Simulation summary

CdSn₇Nb₈O₂₈ (space group C2)
functional: r2SCANh
E_form: -2.3 eV per atom

Pb₄ZrTi₃O₁₂ (space group I4mm)
functional: G0W0 with spin-orbit coupling
calculated band gap E_g: 3.4 eV

LuGa(BO₃)₂ (space group R3̄)
functional: HSE06
calculated lowest direct bandgap: 7.12 eV

LuTa₃O₉ (space group P2₁/m)
functional: HSEsol
volume per atom: 11 Å³/atom

Tl₃NbSe₄ (space group I4̄3m)
functional: r2SCAN
E_form: -0.7 eV per atom

Fe₃Pd₄ (1 1 2) surface (space group C2/m)
functional: r2SCAN
surface energy per unit area: 1.7 J/m²

AlIr₂O₆ (space group P321), neutral O vacancy
functional: r2SCAN
M_tot(with vacancy) − M_tot(pristine): 3.55 Bohr magnetons

PtGa₁₅Sn₈O₃₂ (space group P1)
functional: r2SCAN
volume per atom: 15 Å³/atom

SnTe₇S₈O₃₂ (space group P1)
functional: HSE06
calculated band gap E_g: 3.8 eV

TiSe₃ (space group P2₁/m)
functional: r2SCAN+D4
bulk modulus K: 35 GPa

Mg16Co15InGe16 (space group I-42m)
functional: r2SCAN
density: 5.64 g/cc
formation energy with respect to competing phases: 35 meV atom⁻¹
cohesive energy (E_coh): 3.57 eV per atom
density of states at the Fermi level: 0.45 per eV per atom

Hf₄VN₄ (space group I4/m)
functional: r2SCAN
density: 12.34 g/cc
formation energy with respect to competing phases: 114 meV atom⁻¹
cohesive energy (E_coh): 7.10 eV per atom
density of states at the Fermi level: 0.30 per eV per atom

GaSnO₂ (space group R3̄m)
functional: r2SCAN
G-modulus: 61 GPa
Young's modulus: 161 GPa

LiMgPdSn (2 1 0) surface (space group F4̄3m)
functional: r2SCAN
vacuum work function: 3.5 eV

ordered Mg₀.₅Hg₀.₅O (space group R3̄m)
functional: a fit to the RPA's screening (on r2SCAN's bands)
screening wavenumber: 1.34 Å⁻¹

HfAgGa (space group P6̄m2)
functional: r2SCAN
elongation of the equilibrium crystal shape: 1
flatness of the equilibrium crystal shape: 1.094
surface energy weighted by Wulff facet area fractions: 1.59 J/m²
formation energy at a particle size of 5 nm: -0.042 eV per atom
Wulff crystal sphericity: 0.95

Rb₂Zn₃SiAs₄ (space group Ibam)
functional: r2SCAN+rVV10
calculated band gap E_g: 0.7 eV

α-La (0001) surface
functional: r2SCAN
surface energy per unit area: 0.7 J/m²

NaCl-type LaO
functional: r2SCAN
G-modulus: 66 GPa
Young's modulus: 170 GPa

Zr₅N₆ (space group C2/m), interstitial Cl atom
functional: r2SCAN
relaxation volume Ω_rel of an interstitial chlorine atom: 16.7 Å3
Cl-induced change in net cell magnetic moment (one atom added): 0.00 Bohr magnetons

Ba₂In₂Sb₃ (space group C2/m)
functional: r2SCAN+rVV10
elongation of the equilibrium crystal shape: 1.02
flatness of the equilibrium crystal shape: 1.13
proportion of the equilibrium particle surface occupied by the dominant facet type: 14 %
surface energy weighted by Wulff facet area fractions: 0.502 J/m²
formation energy at a particle size of 5 nm: -0.665 eV per atom
Wulff crystal sphericity: 0.94

ErMnSi (space group Pnma)
functional: r2SCAN
volume per atom: 19 Å³/atom

Ba2Pb(AsO4)2 (space group R-3m), (10-11) surface
functional: PBEsol
remark: perhaps lowered by a distortion
surface energy per unit area: 0.8 J/m²

AlGeSe (space group R3̄m)
functional: G₀W₀@r2SCAN
bandgap calculated with G0W0: 1.69 eV